Simulation summary

optB86b-vdW on r2SCAN geometries gives the In_Ta defect in N5Ta4 (space group I4/m, no. 87) (remark: not checked against measurements) a solution energy of In relative to bulk In and bulk Ta of 4.78 eV. RPBE on r2SCAN geometries predicts that the Bi_Mo defect in Mo3Si (space group Pm-3n, no. 223) (remark: not checked against measurements) has a solution energy of Bi relative to bulk Bi and bulk Mo of 4.96 eV.